Computed values

DFT (PBEsol) predicts that interstitial Pt diffusion in β-gallium oxide in C2/m (path: the lowest for long-range travel along one line, charge +2) (remark: a rival form or path lies close; not checked against measurements) has a minimum eigenvalue of ΔP_ij = P_ij(saddle) − ⟨P_ij(ground state)⟩, averaged over orientations, P being the elastic dipole tensor (positive for expansion) of -8.2 eV, a middle eigenvalue of ΔP = P_saddle − ⟨P_ground state⟩, with ⟨ ⟩ the average over orientations (positive for lattice expansion) of 2.6 eV and a maximum eigenvalue of the elastic dipole difference P_saddle − ⟨P_gs⟩, with ⟨ ⟩ the average over orientations (positive = expansive) of 6.9 eV.

hybrid DFT (HSE06) predicts that interstitial S diffusion in m-hafnium oxide (path: the lowest for long-range travel within one plane, charge +2) (remark: a rival form or path lies close; not checked against measurements) has a minimum eigenvalue of ΔP_ij = P_ij(saddle) − ⟨P_ij(ground state)⟩, averaged over orientations, P being the elastic dipole tensor (positive for expansion) of -1.8 eV, a middle eigenvalue of ΔP = P_saddle − ⟨P_ground state⟩, with ⟨ ⟩ the average over orientations (positive for lattice expansion) of 9.1 eV and a maximum eigenvalue of the elastic dipole difference P_saddle − ⟨P_gs⟩, with ⟨ ⟩ the average over orientations (positive = expansive) of 21.4 eV.

DFT (r2SCAN) predicts that interstitial vanadium diffusion in diamond cubic silicon in Fd-3m (path: the lowest for long-range travel, charge +2) (remark: this method missed its lab check) has a minimum eigenvalue of ΔP_ij = P_ij(saddle) − ⟨P_ij(ground state)⟩, averaged over orientations, P being the elastic dipole tensor (positive for expansion) of 1.8 eV, a middle eigenvalue of ΔP = P_saddle − ⟨P_ground state⟩, with ⟨ ⟩ the average over orientations (positive for lattice expansion) of 6.1 eV and a maximum eigenvalue of the elastic dipole difference P_saddle − ⟨P_gs⟩, with ⟨ ⟩ the average over orientations (positive = expansive) of 6.5 eV.

hybrid DFT (HSE06) predicts that interstitial Br diffusion in alpha-alumina in R-3c (path: the lowest for long-range travel, charge -1) (remark: not checked against measurements) has a minimum eigenvalue of ΔP_ij = P_ij(saddle) − ⟨P_ij(ground state)⟩, averaged over orientations, P being the elastic dipole tensor (positive for expansion) of -9.9 eV, a middle eigenvalue of ΔP = P_saddle − ⟨P_ground state⟩, with ⟨ ⟩ the average over orientations (positive for lattice expansion) of -3.7 eV and a maximum eigenvalue of the elastic dipole difference P_saddle − ⟨P_gs⟩, with ⟨ ⟩ the average over orientations (positive = expansive) of 1.6 eV.

DFT (PBEsol) predicts that Ge migration by the interstitial mechanism in cubic Y2O3 in Ia-3 (path: the lowest for long-range travel, charge 0) (remark: a rival form or path lies close; not checked against measurements) has a minimum eigenvalue of ΔP_ij = P_ij(saddle) − ⟨P_ij(ground state)⟩, averaged over orientations, P being the elastic dipole tensor (positive for expansion) of -6.7 eV, a middle eigenvalue of ΔP = P_saddle − ⟨P_ground state⟩, with ⟨ ⟩ the average over orientations (positive for lattice expansion) of 0.7 eV and a maximum eigenvalue of the elastic dipole difference P_saddle − ⟨P_gs⟩, with ⟨ ⟩ the average over orientations (positive = expansive) of 9.1 eV.

DFT (r2SCAN) predicts that interstitial Mg diffusion in bixbyite indium oxide (path: the lowest for long-range travel, charge +2) (remark: not checked against measurements) has a minimum eigenvalue of ΔP_ij = P_ij(saddle) − ⟨P_ij(ground state)⟩, averaged over orientations, P being the elastic dipole tensor (positive for expansion) of -1.2 eV, a middle eigenvalue of ΔP = P_saddle − ⟨P_ground state⟩, with ⟨ ⟩ the average over orientations (positive for lattice expansion) of 9.4 eV and a maximum eigenvalue of the elastic dipole difference P_saddle − ⟨P_gs⟩, with ⟨ ⟩ the average over orientations (positive = expansive) of 12.3 eV.

hybrid DFT (HSE06) gives interstitial C diffusion in wurtzite zinc oxide in P6_3mc (path: the lowest for long-range travel within one plane, charge +4) (remark: a rival form or path lies close; not checked against measurements) a minimum eigenvalue of ΔP_ij = P_ij(saddle) − ⟨P_ij(ground state)⟩, averaged over orientations, P being the elastic dipole tensor (positive for expansion) of -5.4 eV, a middle eigenvalue of ΔP = P_saddle − ⟨P_ground state⟩, with ⟨ ⟩ the average over orientations (positive for lattice expansion) of -2.4 eV and a maximum eigenvalue of the elastic dipole difference P_saddle − ⟨P_gs⟩, with ⟨ ⟩ the average over orientations (positive = expansive) of 1.8 eV.

DFT (r2SCAN) predicts that Ta migration by the vacancy mechanism in Mo in Im-3m (path: the lowest for long-range travel, on Mo's site, paired with a vacancy of Mo) (remark: a rival form or path lies close; the same calculation in PBEsol missed its lab check) has a minimum eigenvalue of ΔP_ij = P_ij(saddle) − ⟨P_ij(ground state)⟩, averaged over orientations, P being the elastic dipole tensor (positive for expansion) of -4.4 eV, a middle eigenvalue of ΔP = P_saddle − ⟨P_ground state⟩, with ⟨ ⟩ the average over orientations (positive for lattice expansion) of 2.6 eV and a maximum eigenvalue of the elastic dipole difference P_saddle − ⟨P_gs⟩, with ⟨ ⟩ the average over orientations (positive = expansive) of 3.1 eV.

DFT (r2SCAN) gives interstitial Cu diffusion in hafnium silicate in I4_1/amd (path: the lowest for long-range travel along one line, charge +2) (remark: the supercell may bias an open shell's anisotropy; not checked against measurements) a minimum eigenvalue of ΔP_ij = P_ij(saddle) − ⟨P_ij(ground state)⟩, averaged over orientations, P being the elastic dipole tensor (positive for expansion) of -0.8 eV, a middle eigenvalue of ΔP = P_saddle − ⟨P_ground state⟩, with ⟨ ⟩ the average over orientations (positive for lattice expansion) of 1.6 eV and a maximum eigenvalue of the elastic dipole difference P_saddle − ⟨P_gs⟩, with ⟨ ⟩ the average over orientations (positive = expansive) of 1.8 eV.

DFT (PBEsol) gives migration of the Pt_Ti–V_Ti pair in C54-titanium disilicide (path: the lowest for long-range travel along one line) (remark: a rival form or path lies close; not checked against measurements) a minimum eigenvalue of ΔP_ij = P_ij(saddle) − ⟨P_ij(ground state)⟩, averaged over orientations, P being the elastic dipole tensor (positive for expansion) of -0.8 eV, a middle eigenvalue of ΔP = P_saddle − ⟨P_ground state⟩, with ⟨ ⟩ the average over orientations (positive for lattice expansion) of 7.1 eV and a maximum eigenvalue of the elastic dipole difference P_saddle − ⟨P_gs⟩, with ⟨ ⟩ the average over orientations (positive = expansive) of 18.3 eV.

hybrid DFT (HSE06) predicts that interstitial Cu diffusion in periclase (magnesium oxide) (path: the lowest for long-range travel, charge +1) (remark: not checked against measurements) has a minimum eigenvalue of ΔP_ij = P_ij(saddle) − ⟨P_ij(ground state)⟩, averaged over orientations, P being the elastic dipole tensor (positive for expansion) of -11.8 eV, a middle eigenvalue of ΔP = P_saddle − ⟨P_ground state⟩, with ⟨ ⟩ the average over orientations (positive for lattice expansion) of 3.4 eV and a maximum eigenvalue of the elastic dipole difference P_saddle − ⟨P_gs⟩, with ⟨ ⟩ the average over orientations (positive = expansive) of 12.0 eV.

DFT (PBEsol) predicts that interstitial F diffusion in sinoite (disilicon dinitride oxide) (path: the lowest for long-range travel along one line, charge -1) (remark: not checked against measurements) has a minimum eigenvalue of ΔP_ij = P_ij(saddle) − ⟨P_ij(ground state)⟩, averaged over orientations, P being the elastic dipole tensor (positive for expansion) of -6.7 eV, a middle eigenvalue of ΔP = P_saddle − ⟨P_ground state⟩, with ⟨ ⟩ the average over orientations (positive for lattice expansion) of 3.5 eV and a maximum eigenvalue of the elastic dipole difference P_saddle − ⟨P_gs⟩, with ⟨ ⟩ the average over orientations (positive = expansive) of 10.7 eV.

DFT (r2SCAN) predicts that W migration by the vacancy mechanism in anatase TiO2 in I41/amd (path: the lowest for long-range travel along one line, on Ti's site, paired with a vacancy of Ti, charge -2) (remark: not checked against measurements) has a minimum eigenvalue of ΔP_ij = P_ij(saddle) − ⟨P_ij(ground state)⟩, averaged over orientations, P being the elastic dipole tensor (positive for expansion) of -8.7 eV, a middle eigenvalue of ΔP = P_saddle − ⟨P_ground state⟩, with ⟨ ⟩ the average over orientations (positive for lattice expansion) of -8.3 eV and a maximum eigenvalue of the elastic dipole difference P_saddle − ⟨P_gs⟩, with ⟨ ⟩ the average over orientations (positive = expansive) of 11.0 eV.

hybrid DFT (HSE06) predicts that interstitial As diffusion in rutile germanium dioxide (path: the lowest for long-range travel along one line, charge +3) (remark: a rival form or path lies close; not checked against measurements) has a minimum eigenvalue of ΔP_ij = P_ij(saddle) − ⟨P_ij(ground state)⟩, averaged over orientations, P being the elastic dipole tensor (positive for expansion) of -19.9 eV, a middle eigenvalue of ΔP = P_saddle − ⟨P_ground state⟩, with ⟨ ⟩ the average over orientations (positive for lattice expansion) of 1.0 eV and a maximum eigenvalue of the elastic dipole difference P_saddle − ⟨P_gs⟩, with ⟨ ⟩ the average over orientations (positive = expansive) of 17.4 eV.

hybrid DFT (HSE06) predicts that interstitial Al diffusion in diamond (carbon) (path: the lowest for long-range travel, charge +1) (remark: the same calculation in r2SCAN missed its lab check) has a minimum eigenvalue of ΔP_ij = P_ij(saddle) − ⟨P_ij(ground state)⟩, averaged over orientations, P being the elastic dipole tensor (positive for expansion) of -29.6 eV, a middle eigenvalue of ΔP = P_saddle − ⟨P_ground state⟩, with ⟨ ⟩ the average over orientations (positive for lattice expansion) of 3.5 eV and a maximum eigenvalue of the elastic dipole difference P_saddle − ⟨P_gs⟩, with ⟨ ⟩ the average over orientations (positive = expansive) of 36.8 eV.

hybrid DFT (HSE06) predicts that interstitial Sn diffusion in zinc-blende GeSi in F-43m (an ordered alloy, path: the lowest for long-range travel, charge 0) (remark: a rival form or path lies close; not checked against measurements) has a minimum eigenvalue of ΔP_ij = P_ij(saddle) − ⟨P_ij(ground state)⟩, averaged over orientations, P being the elastic dipole tensor (positive for expansion) of -10.8 eV, a middle eigenvalue of ΔP = P_saddle − ⟨P_ground state⟩, with ⟨ ⟩ the average over orientations (positive for lattice expansion) of -1.8 eV and a maximum eigenvalue of the elastic dipole difference P_saddle − ⟨P_gs⟩, with ⟨ ⟩ the average over orientations (positive = expansive) of 11.6 eV.

DFT (r2SCAN) predicts that migration of the Zn_Co–V_Co pair in CaF2-type cobalt disilicide (path: the lowest for long-range travel) (remark: not checked against measurements) has a minimum eigenvalue of ΔP_ij = P_ij(saddle) − ⟨P_ij(ground state)⟩, averaged over orientations, P being the elastic dipole tensor (positive for expansion) of 5.4 eV, a middle eigenvalue of ΔP = P_saddle − ⟨P_ground state⟩, with ⟨ ⟩ the average over orientations (positive for lattice expansion) of 7.8 eV and a maximum eigenvalue of the elastic dipole difference P_saddle − ⟨P_gs⟩, with ⟨ ⟩ the average over orientations (positive = expansive) of 11.4 eV.

DFT (PBEsol) gives migration of the Ta_Al–V_Al pair in aluminum in Fm-3m (path: the lowest for long-range travel) (remark: this method missed its lab check) a minimum eigenvalue of ΔP_ij = P_ij(saddle) − ⟨P_ij(ground state)⟩, averaged over orientations, P being the elastic dipole tensor (positive for expansion) of -4.1 eV, a middle eigenvalue of ΔP = P_saddle − ⟨P_ground state⟩, with ⟨ ⟩ the average over orientations (positive for lattice expansion) of -1.5 eV and a maximum eigenvalue of the elastic dipole difference P_saddle − ⟨P_gs⟩, with ⟨ ⟩ the average over orientations (positive = expansive) of 6.9 eV.

DFT (r2SCAN) predicts that interstitial He diffusion in tungsten in Im-3m (path: the lowest for long-range travel) (remark: the same calculation in PBEsol missed its lab check) has a minimum eigenvalue of ΔP_ij = P_ij(saddle) − ⟨P_ij(ground state)⟩, averaged over orientations, P being the elastic dipole tensor (positive for expansion) of -1.4 eV, a middle eigenvalue of ΔP = P_saddle − ⟨P_ground state⟩, with ⟨ ⟩ the average over orientations (positive for lattice expansion) of 1.3 eV and a maximum eigenvalue of the elastic dipole difference P_saddle − ⟨P_gs⟩, with ⟨ ⟩ the average over orientations (positive = expansive) of 1.8 eV.

DFT (r2SCAN) gives interstitial Mg diffusion in zircon (ZrSiO4) (path: the lowest for long-range travel along one line, charge +2) (remark: not checked against measurements) a minimum eigenvalue of ΔP_ij = P_ij(saddle) − ⟨P_ij(ground state)⟩, averaged over orientations, P being the elastic dipole tensor (positive for expansion) of -0.6 eV, a middle eigenvalue of ΔP = P_saddle − ⟨P_ground state⟩, with ⟨ ⟩ the average over orientations (positive for lattice expansion) of 2.2 eV and a maximum eigenvalue of the elastic dipole difference P_saddle − ⟨P_gs⟩, with ⟨ ⟩ the average over orientations (positive = expansive) of 3.5 eV.

DFT (PBEsol) predicts that interstitial Al diffusion in HZO in Pc (an ordered alloy, path: the lowest for long-range travel along one line, charge +3) (remark: a rival form or path lies close; not checked against measurements) has a minimum eigenvalue of ΔP_ij = P_ij(saddle) − ⟨P_ij(ground state)⟩, averaged over orientations, P being the elastic dipole tensor (positive for expansion) of -14.1 eV, a middle eigenvalue of ΔP = P_saddle − ⟨P_ground state⟩, with ⟨ ⟩ the average over orientations (positive for lattice expansion) of -3.4 eV and a maximum eigenvalue of the elastic dipole difference P_saddle − ⟨P_gs⟩, with ⟨ ⟩ the average over orientations (positive = expansive) of 7.8 eV.

hybrid DFT (HSE06) predicts that interstitial Cu diffusion in rhombohedral perovskite lanthanum aluminate (path: the lowest for long-range travel, charge +1) (remark: rough, as the host's stress is far from linear; a rival form or path lies close; an unconfirmed saddle; not checked against measurements) has a minimum eigenvalue of ΔP_ij = P_ij(saddle) − ⟨P_ij(ground state)⟩, averaged over orientations, P being the elastic dipole tensor (positive for expansion) of -0.3 eV, a middle eigenvalue of ΔP = P_saddle − ⟨P_ground state⟩, with ⟨ ⟩ the average over orientations (positive for lattice expansion) of 4.7 eV and a maximum eigenvalue of the elastic dipole difference P_saddle − ⟨P_gs⟩, with ⟨ ⟩ the average over orientations (positive = expansive) of 11.0 eV.

DFT (r2SCAN) gives migration of the Se_Ge–V_Ge pair in diamond-cubic germanium in Fd-3m (path: the lowest for long-range travel, charge -2) (remark: this method missed its lab check) a minimum eigenvalue of ΔP_ij = P_ij(saddle) − ⟨P_ij(ground state)⟩, averaged over orientations, P being the elastic dipole tensor (positive for expansion) of -5.2 eV, a middle eigenvalue of ΔP = P_saddle − ⟨P_ground state⟩, with ⟨ ⟩ the average over orientations (positive for lattice expansion) of -0.4 eV and a maximum eigenvalue of the elastic dipole difference P_saddle − ⟨P_gs⟩, with ⟨ ⟩ the average over orientations (positive = expansive) of 1.8 eV.

DFT (PBEsol) predicts that interstitial Li diffusion in alpha-quartz silica (path: the lowest for long-range travel along one line, charge +1) (remark: not checked against measurements) has a minimum eigenvalue of ΔP_ij = P_ij(saddle) − ⟨P_ij(ground state)⟩, averaged over orientations, P being the elastic dipole tensor (positive for expansion) of -1.0 eV, a middle eigenvalue of ΔP = P_saddle − ⟨P_ground state⟩, with ⟨ ⟩ the average over orientations (positive for lattice expansion) of -0.7 eV and a maximum eigenvalue of the elastic dipole difference P_saddle − ⟨P_gs⟩, with ⟨ ⟩ the average over orientations (positive = expansive) of 1.2 eV.

DFT (r2SCAN) gives vacancy-mediated vanadium diffusion on the Au sublattice in fcc gold (path: the lowest for long-range travel) (remark: a doubtful electronic state; the same calculation in PBEsol missed its lab check) a minimum eigenvalue of ΔP_ij = P_ij(saddle) − ⟨P_ij(ground state)⟩, averaged over orientations, P being the elastic dipole tensor (positive for expansion) of 1.6 eV, a middle eigenvalue of ΔP = P_saddle − ⟨P_ground state⟩, with ⟨ ⟩ the average over orientations (positive for lattice expansion) of 2.0 eV and a maximum eigenvalue of the elastic dipole difference P_saddle − ⟨P_gs⟩, with ⟨ ⟩ the average over orientations (positive = expansive) of 7.5 eV.

DFT (r2SCAN) predicts that Ca migration by the interstitial mechanism in 4H-SiC in P63mc (path: the lowest for long-range travel within one plane, charge +2) (remark: a rival form or path lies close; not checked against measurements) has a minimum eigenvalue of ΔP_ij = P_ij(saddle) − ⟨P_ij(ground state)⟩, averaged over orientations, P being the elastic dipole tensor (positive for expansion) of -1.6 eV, a middle eigenvalue of ΔP = P_saddle − ⟨P_ground state⟩, with ⟨ ⟩ the average over orientations (positive for lattice expansion) of 0.1 eV and a maximum eigenvalue of the elastic dipole difference P_saddle − ⟨P_gs⟩, with ⟨ ⟩ the average over orientations (positive = expansive) of 22.1 eV.

DFT (r2SCAN) predicts that migration of the Sc_Al–V_Al pair in wurtzite aluminum nitride in P6_3mc (path: the lowest for long-range travel within one plane, charge -3) (remark: a rival form or path lies close; not checked against measurements) has a minimum eigenvalue of ΔP_ij = P_ij(saddle) − ⟨P_ij(ground state)⟩, averaged over orientations, P being the elastic dipole tensor (positive for expansion) of -14.6 eV, a middle eigenvalue of ΔP = P_saddle − ⟨P_ground state⟩, with ⟨ ⟩ the average over orientations (positive for lattice expansion) of 0.7 eV and a maximum eigenvalue of the elastic dipole difference P_saddle − ⟨P_gs⟩, with ⟨ ⟩ the average over orientations (positive = expansive) of 8.9 eV.

hybrid DFT (HSE06) predicts that interstitial As diffusion in wurtzite gallium nitride in P6_3mc (path: the lowest for long-range travel within one plane, charge +3) (remark: a rival form or path lies close; not checked against measurements) has a minimum eigenvalue of ΔP_ij = P_ij(saddle) − ⟨P_ij(ground state)⟩, averaged over orientations, P being the elastic dipole tensor (positive for expansion) of -15.5 eV, a middle eigenvalue of ΔP = P_saddle − ⟨P_ground state⟩, with ⟨ ⟩ the average over orientations (positive for lattice expansion) of 2.2 eV and a maximum eigenvalue of the elastic dipole difference P_saddle − ⟨P_gs⟩, with ⟨ ⟩ the average over orientations (positive = expansive) of 14.9 eV.

DFT (r2SCAN) predicts that migration of the Ta_Rh–V_Rh pair in fcc rhodium (path: the lowest for long-range travel) (remark: a rival form or path lies close; the same calculation in PBEsol missed its lab check) has a minimum eigenvalue of ΔP_ij = P_ij(saddle) − ⟨P_ij(ground state)⟩, averaged over orientations, P being the elastic dipole tensor (positive for expansion) of -1.6 eV, a middle eigenvalue of ΔP = P_saddle − ⟨P_ground state⟩, with ⟨ ⟩ the average over orientations (positive for lattice expansion) of 3.5 eV and a maximum eigenvalue of the elastic dipole difference P_saddle − ⟨P_gs⟩, with ⟨ ⟩ the average over orientations (positive = expansive) of 13.8 eV.

DFT (r2SCAN) gives interstitial H diffusion in cubic zirconium nitride (path: the lowest for long-range travel) (remark: not checked against measurements) a minimum eigenvalue of ΔP_ij = P_ij(saddle) − ⟨P_ij(ground state)⟩, averaged over orientations, P being the elastic dipole tensor (positive for expansion) of -3.0 eV, a middle eigenvalue of ΔP = P_saddle − ⟨P_ground state⟩, with ⟨ ⟩ the average over orientations (positive for lattice expansion) of 4.2 eV and a maximum eigenvalue of the elastic dipole difference P_saddle − ⟨P_gs⟩, with ⟨ ⟩ the average over orientations (positive = expansive) of 9.0 eV.

DFT (PBEsol) predicts that interstitial P diffusion in zinc-blende gallium arsenide in F-43m (path: the lowest for long-range travel, charge +1) (remark: a rival form or path lies close; the same calculation in r2SCAN missed its lab check) has a minimum eigenvalue of ΔP_ij = P_ij(saddle) − ⟨P_ij(ground state)⟩, averaged over orientations, P being the elastic dipole tensor (positive for expansion) of -6.2 eV, a middle eigenvalue of ΔP = P_saddle − ⟨P_ground state⟩, with ⟨ ⟩ the average over orientations (positive for lattice expansion) of 0.5 eV and a maximum eigenvalue of the elastic dipole difference P_saddle − ⟨P_gs⟩, with ⟨ ⟩ the average over orientations (positive = expansive) of 4.4 eV.

hybrid DFT (HSE06) predicts that interstitial Fe diffusion in IGZO in P2/m (with its cations ordered, path: the lowest for long-range travel along one line, charge +3) (remark: the supercell may bias an open shell's anisotropy; not checked against measurements) has a minimum eigenvalue of ΔP_ij = P_ij(saddle) − ⟨P_ij(ground state)⟩, averaged over orientations, P being the elastic dipole tensor (positive for expansion) of -3.8 eV, a middle eigenvalue of ΔP = P_saddle − ⟨P_ground state⟩, with ⟨ ⟩ the average over orientations (positive for lattice expansion) of 0.9 eV and a maximum eigenvalue of the elastic dipole difference P_saddle − ⟨P_gs⟩, with ⟨ ⟩ the average over orientations (positive = expansive) of 6.8 eV.